{"compound": "tetragonal CoRu3Ni2Ga6", "space_group": "I4mm, no. 107", "method": "PBEsol", "density [g/cm³]": 9.848, "mean distance to the nearest neighbour [Å]": 2.527, "lattice constant a [Å]": 4.190, "lattice constant c [Å]": 17.25, "mean distance from Co to its 8 nearest neighbours [Å]": 2.541, "mean distance from Ru to its 8 nearest neighbours [Å]": 2.555}
{"compound": "hexagonal Nb4InB2P", "space_group": "P-6m2, no. 187", "method": "HSE06", "calculated band gap [eV]": 0.00}
{"compound": "rhombohedral Ba3V2O8", "space_group": "R-3m, no. 166", "system": "P_O (5-fold site), 12.5% P", "method": "r²SCAN0", "calculated gap between filled and empty levels [eV]": 2.106, "net spin moment of the cell [μB]": 1, "largest spin moment on one atom [μB]": 0.442}
{"compound": "orthorhombic RbKS", "space_group": "Pnma, no. 62", "system": "Cs_Rb, 1 in 8", "method": "HSE06", "calculated widest gap near the Fermi level [eV]": 3.303, "calculated gap between filled and empty levels [eV]": 3.303}
{"compound": "monoclinic HgZnSe2", "space_group": "Cm, no. 8", "system": "(010) facet, 6.2 Å film", "method": "r2SCAN", "ionization energy [eV]": 5.72}
{"compound": "GdCuAl4Ge2", "space_group": "C2/m", "method": "HSE06", "calculated band gap [eV]": 0.00}
{"compound": "tetragonal TiV2Sn", "space_group": "P42/mmc, no. 131", "system": "Nb_Ti, 12.5% Nb", "method": "PBEsol", "remark": "doubtful: the cells may differ in a second way, such as a distortion that only some of them made, so their differences needn't come from the stated change", "density of states within about 0.4 eV of the Fermi level [states/eV per atom]": 1.349}
{"compound": "monoclinic Ti5Nb3C2N6", "space_group": "Pm, no. 6", "system": "Hf_Nb (next to 1 C and 5 N), 1 in 6", "method": "r2SCAN", "remark": "doubtful", "substitution energy [eV]": -1.33}
{"compound": "tetragonal WRu2", "space_group": "I41/amd, no. 141", "system": "(001) facet, 11.7 Å film", "method": "PBEsol+DMFT", "largest lasting moment of a d shell in the paramagnet [μB]": 0.115, "largest instantaneous moment of a d shell [μB]": 1.561, "mass enhancement of the quasiparticles": 1.139}
{"compound": "hexagonal HfIr3B4", "space_group": "P63/m, no. 176", "system": "neutral Hf_Ir, 32-atom cell, from the pure elements", "method": "MS1", "remark": "doubtful: it includes the strain energy of another functional's geometry", "formation energy [eV]": 0.37}
{"compound": "In5N3As2", "space_group": "R-3m", "system": "(11-20) surface, 5.2 Å film", "method": "HSE12s", "remark": "doubtful: this k-mesh is coarse for a metal", "ionization energy [eV]": 4.06}
{"compound": "trigonal Np2TaRh9", "space_group": "P-3m1, no. 164", "method": "PBEsol", "energy of mixing from NpRh3 and TaRh3 in the Pm-3m structure [meV/atom]": 12.71, "Poisson's ratio (Hill average)": 0.316, "longitudinal speed of sound in a polycrystal [km/s]": 5.173, "transverse speed of sound in a polycrystal [km/s]": 2.685, "elastic Debye temperature [K]": 362.4}